Simulation summary

compound  symmetry  system  experiment  functional  remark  result
D019 Fe3Ga  -  moments aligned ↑↑↓  Fe3Ga (Fm-3m): ordered moment 2.18 μB (for Fe, 298 K, site D)  TM  -  density of states within about 0.2 eV of the Fermi energy 1.030 states/eV per atom; near-EF spin polarization 15.27 %; maximum local spin moment 2.293 Bohr magnetons; ΔE vs. the FM-start solution 232.6 meV per Fe atom
tetragonal Ta5Hf2  No. 139  -  -  r²SCAN  -  density of states within about 0.2 eV of the Fermi energy 1.410 states/eV per atom
rhombohedral Mg2YWO6  No. 146  -  -  mBEEF  -  density of states within about 0.2 eV of the Fermi energy 0.739 states/eV per atom
cubic Laves phase ZrCr2  -  under biaxial strain of +3% in the (111) plane, other dimensions fixed  -  GGA-PBEsol  -  density of states within about 0.2 eV of the Fermi energy 0.686 states/eV per atom; strain-induced change in total energy 31.85 meV per atom; average in-plane stress (σxx + σyy)/2 (tensile > 0) 11.19 GPa
hexagonal Hf3IrAu2Al3  No. 189  pressure: 8 GPa  -  r²SCAN  -  density of states within about 0.2 eV of the Fermi energy 0.415 states/eV per atom
orthorhombic TaMoPt8  No. 65  -  -  r²SCAN  doubtful: the average over energy may be far from the value at the Fermi level itself, and can even change the other way  density of states within about 0.2 eV of the Fermi energy 1.030 states/eV per atom
orthorhombic Co2RhNi2Al5  No. 38  under biaxial strain of +1% in the (010) plane, other dimensions fixed  -  r²SCAN  doubtful: the k-mesh, or the interpolation on it, may be too coarse  density of states within about 0.2 eV of the Fermi energy 0.515 states/eV per atom
tetragonal MoRh3Al2  No. 123  -0.75% [001] uniaxial strain  -  DFT-LDA  doubtful: the average over energy may be far from the value at the Fermi level itself, and can even change the other way  density of states within about 0.2 eV of the Fermi energy 0.380 states/eV per atom
orthorhombic YAl2BP4  No. 44  -  -  DFT-LDA  -  density of states within about 0.2 eV of the Fermi energy 0.309 states/eV per atom
tetragonal VCu2Ge  No. 139  +1% [110] uniaxial strain  -  r²SCAN  -  density of states within about 0.2 eV of the Fermi energy 0.810 states/eV per atom; ⟨vF⟩ 3.563 10⁵ m/s; strain-induced change in total energy 0.907 meV per atom; longitudinal stress in uniaxial tension (+) or compression (−) 2.400 GPa
tetragonal CoPt3  No. 129  -  -  HSE  -  density of states within about 0.2 eV of the Fermi energy 0.677 states/eV per atom; near-EF spin polarization -54.06 %
hexagonal UFe3B2  No. 191  +3% biaxial strain parallel to (0001)  -  PBEsol+SOC  -  density of states within about 0.2 eV of the Fermi energy 0.796 states/eV per atom; strain-induced change in total energy 28.74 meV per atom; average in-plane stress (σxx + σyy)/2 (tensile > 0) 14.28 GPa